First-principles data

Q: What does r2SCAN give for the (0001) face of Sn3Li4O8 (No. 166)?
A: The VBM depth below vacuum is 5.11 eV.

Task: estimate the r2SCAN result for LaLi3Sb2 (No. 164).
Answer: lattice thermal conductivity κa at 300 K from r2SCAN BTE calculations 3.96 W/m-K, lattice thermal conductivity along the b axis at 300 K (BTE, r2SCAN) 3.96 W/m-K, r2SCAN BTE lattice thermal conductivity along c at 300 K 3.19 W/m-K, κ-weighted median phonon MFP (r2SCAN, BTE, 300 K) 38.9 nm, κL (avg., isotopically pure, 300 K, r2SCAN-BTE) 3.73 W/m-K and 4-phonon to total scattering rate ratio for heat-carrying modes (phonon BTE, r2SCAN, 300 K) 19.3 %

Task: estimate the r2SCAN+U result for Ni3Se4O10Cl2 (No. 12).
Answer: shear elastic modulus 29 GPa and elastic modulus 73 GPa

Task: estimate the an optimally tuned hybrid with spin-orbit coupling result for TaCu3Te2S2 (No. 35).
Answer: calculated E_gap 2.13 eV

Q: What does Boltzmann equation in r2SCAN give for Zn2SiTe4 (I-4) (temperature: 300)?
A: The Tr(κL)/3 at 300 K from DFT (r2SCAN) and the Boltzmann transport equation is 5.34 W/m-K, the lattice contribution to the thermal conductivity along the least conducting axis at 300 K, calculated by solving the BTE with the r²SCAN functional is 4.17 W/m-K, the anisotropy factor κ_lat(max)/κ_lat(min) at T = 300 K from the BTE with the r2SCAN meta-GGA is 1.42, the mean fractional phonon linewidth ⟨Γ/ω⟩ at T = 300 K from r²SCAN is 0.8 % and the proportion of κL due to wave-like phonon tunnelling at 300 K (Boltzmann equation, r2SCAN) is 0.83 %.

Task: estimate the r2SCAN+rVV10 result for Nb6KSe8 (No. 147).
Answer: volume per atom 20.6 Å3/atom

Q: What does r2SCAN give for BaH2O (No. 129)?
A: The Debye average elastic wave velocity (vm) is 2.53 km s⁻¹, the highest acoustic velocity v_max over all propagation directions is 5.04 km s⁻¹, the slowest speed of sound in any crystal direction is 1.82 km s⁻¹, the Zac (polycrystalline) is 19.1 MRayl and the minimum lattice thermal conductivity at 300 K (Cahill model) is 0.78 W/m-K.

Task: estimate the r2SCAN, quasi-harmonic to first order result for A15 OsMo3 (No. 223).
Answer: r2SCAN-calculated average linear thermal expansivity at T = 300 K 6.5 ppm/K, mean linear CTE (300–1000 K, r2SCAN) 6.9 ppm/K, Grüneisen γ (300 K, r²SCAN) 2.25 and (∂P/∂T)_V at 300 K (r2SCAN) 5.90 MPa/K